DFT results

Within PET-OMat-S (machine-learned potential), TiC (P3m1, #156) is found to have a frequency of the lowest Γ-point optical mode (negative values denote imaginary frequencies) of -210.2 1/cm.
InAuAl2P4 (Pmm2, #25) was studied in GFN1-xTB (tight binding), where its frequency of the lowest Γ-point optical mode (negative values denote imaginary frequencies) equals 47.43 1/cm.